Simulation summary

formula; case; method; remark; result
hydroxylated (-111) surface of monoclinic ZrO2, with 4.5 bridging OH groups per nm²; "tetrakis(dimethylamido)hafnium adsorbed on a full inhibitor layer of butanethiol (bound by BuSH + OH* → C4H9S* + H2O; 3.0 per nm²), less one molecule per cell,, 1.33 nm² cell, gas at 10 Pa"; transition-state theory on optB88-vdW//r²SCAN+rVV10; "not checked against measurements; with estimated vibrations"; log10 of the equilibrium fractional coverage of the molecular (non-dissociated) precursor state at 250 °C, ignoring its reactions -7.1
gas-phase dissociation MoCp2(OMe)2⁺ → MoCp(OMe)2 + Cp⁺; -; ωB97M-V//ωB97X-D3(BJ); not checked against measurements; dissociation energy (T = 0 K) 4.56 eV
the gas-phase reaction La(iPrCp)3 + HF → La(iPrCp)2F + iPrCpH; -; transition-state theory on ωB97M-V//PBE0-D3(BJ); "not checked against measurements; the saddle lies below the separated products; the reactants first form a complex; the barrier from the reactants' complex may be much higher"; "log10 of the effective first-order rate constant in s⁻¹ for 100 Pa of coreactant at 200 °C 4.5; log10 of the effective first-order rate constant in s⁻¹ for 100 Pa of coreactant at 300 °C 4.2; log10 of the effective first-order rate constant in s⁻¹ for 100 Pa of coreactant at 400 °C 3.9"
tetragonal germanium dioxide; germanium-site boron; r²SCAN with HSE06 band edges + a polaron self-interaction correction; "the host's gap may be too narrow; the carriers probably lie mostly on the host's atoms; this method missed its lab check"; "E(0/1-) - E_VBM 1.40 eV; E_CBM - E(0/1-) 2.36 eV"